Calculations on Ca3NpPu2N6 (No. 12) with DFT-r2SCAN yield a Ca-3d N(EF) per eV per Ca atom of 0.030, a Np-6d N(EF) per eV per Np atom of 0.033, a Np-5f N(EF) per eV per Np atom of 0.13, a Pu-6d N(EF) per eV per Pu atom of 0.034, a Pu-5f N(EF) per eV per Pu atom of 0.41 and a N-2p N(EF) per eV per N atom of 0.009.

With r²SCAN+rVV10, we obtain for RbBaSb (No. 194) a me* (DOS) of 0.51 m_e, a conduction-band effective DOS at 300 K of 9.1e+18 cm^-3, an energy separation to the next conduction band of 0.28 eV, an effective mass of a hole (m*h) of 0.23 m_e, a mh* (DOS) of 0.25 m_e and an effective density of states for holes at T = 300 K of 3.1e+18 cm^-3.

With r²SCAN+rVV10, we obtain for Sn2SeS3 (Cm) a compression modulus of 34 GPa.

Calculations on KBiMgI6 (P312) with r²SCAN+rVV10 yield a me* (DOS) of 1.8 m_e, a conduction-band effective DOS at 300 K of 6.2e+19 cm^-3, an energy separation to the next conduction band of 0.20 eV, an effective mass of a hole (m*h) of 4.1 m_e, a mh* (DOS) of 8.9 m_e and an effective density of states for holes at T = 300 K of 6.6e+20 cm^-3.

With DFT-HSE06, we obtain for MnNb4O12 (No. 1) a theoretical electronic band gap of 3.43 eV.

Calculations on TaPd2Zn (No. 123) with DFT-r2SCAN yield a tantalum 5d occupation number per atom of 4.0, a normalized first moment of the occupied Ta 5d projected density of states about EF of -2.49 eV, a palladium 4d occupation number per atom of 9.3, a normalized first moment of the occupied Pd 4d projected density of states about EF of -3.74 eV, a zinc 3d occupation number per atom of 10 and a normalized first moment of the occupied Zn 3d projected density of states about EF of -7.56 eV.

Calculations on Tl2VF6 (Immm) with r²SCAN+U yield a linear pressure coefficient of Eg of -31.3 meV/GPa, a theoretical band gap volume deformation potential of 0.73 eV, a theoretical direct-gap volume deformation potential aV of 0.45 eV, a logarithmic volume derivative of the magnetic moment of -0.03 and a bulk modulus of 23.4 GPa.

Calculations on SrNiGa3 (No. 63) with DFT-r2SCAN yield an imaginary dielectric function ε2 (interband only) at 3 eV of 13 and an imaginary dielectric function ε2 (interband only) at 5 eV of 7.7.